Calculations on LiAlSe2 in I-42d with r²SCAN yield a CBM effective mass of 0.40 m₀.
With r²SCAN+D3(BJ), we obtain for a 2D sheet of Sb6SeTe8 in C2/m (2L) a CBM effective mass of 0.11 m₀.
With r²SCAN+rVV10, we obtain for a 2D sheet of Zn2PbSrO2S2 in P3m1 (thickness 1 layer) a CBM effective mass of 0.69 m₀.
Calculations on Al3BNP3 in Cm with HSE yield a CBM effective mass of 0.24 m₀.
Calculations on a sheet of PdP2S6 in C2 (2 layers) with DFT-LDA (remark: doubtful) yield a CBM effective mass of 0.64 m₀.
With r²SCAN, we obtain for Li2FrP in Pmmn a CBM effective mass of 0.22 m₀.
Calculations on Ba2SiSe3S2 in Cm with GGA-PBEsol yield a CBM effective mass of 1.43 m₀.
Calculations on HfCuInSe3 in P2_1/m with r²SCAN (remark: doubtful) yield a CBM effective mass of 0.75 m₀.
With HSE, we obtain for Ga3In2AsSb4 in Imm2 a CBM effective mass of 0.02 m₀.
Calculations on SnGe6Se5Te2 in Imm2 with r²SCAN (remark: doubtful: the gap is so narrow that the bands may be inverted) yield a CBM effective mass of 0.15 m₀.
Calculations on Na4Sr2Se3S in Cm with r²SCAN yield a CBM effective mass of 0.26 m₀.
Calculations on PbCsCl2Br in P4/mbm with r²SCAN yield a CBM effective mass of 0.26 m₀.
With HSEsol+SOC, we obtain for a 2D sheet of HBiSe2O6 in Cc (3L) a CBM effective mass of 1.57 m₀.
With DFT-LDA, we obtain for a 2D sheet of Tl5ScS4 in C2/m (thickness 1 layer) (remark: doubtful: the gap is so narrow that the bands may be inverted) a CBM effective mass of 0.25 m₀.
Calculations on PtSn2Se6 in P-31m with rev-vdW-DF2 yield a CBM effective mass of 0.41 m₀.
Calculations on ZnCu2SiTe4 in P1 with r²SCAN yield a CBM effective mass of 0.15 m₀.
With DFT-LDA, we obtain for a 2D sheet of GaIn5TeSe5 in Cm (thickness 1 layer) a CBM effective mass of 0.16 m₀.
Calculations on GeO in Imm2 with rVV10 yield a CBM effective mass of 0.77 m₀.
With r²SCAN+D4, we obtain for Rb5H3Cl2 in C2/m a CBM effective mass of 0.70 m₀.
With optPBE-vdW, we obtain for Zn2Sc2O5 in P-3m1 a CBM effective mass of 0.48 m₀.
Calculations on GaAl4As2Sb3 in Cm with OFR2 yield a CBM effective mass of 0.38 m₀.
Calculations on Al3GaInY2N7 in Cm with optPBE-vdW yield a CBM effective mass of 0.28 m₀.
With GGA-PBEsol, we obtain for AlIn2As3 in C222_1 a CBM effective mass of 0.03 m₀.
Calculations on Mg2Zn3Se2Te3 in R3m with r²SCAN yield a CBM effective mass of 0.16 m₀.